Computed values

r2SCAN meta-GGA predicts that a Cr_Ta center in Ta4N5 (I4/m, No. 87) (remark: not checked against measurements) has a solution energy of Cr relative to bulk Cr and bulk Ta of 1.15 eV.